With HSE06, we obtain for In2BiP (#115) (remark: doubtful: it includes the strain energy of another functional's geometry) an E_mix (ref. InP and InBi, both F-43m) of 86.80 meV atom⁻¹.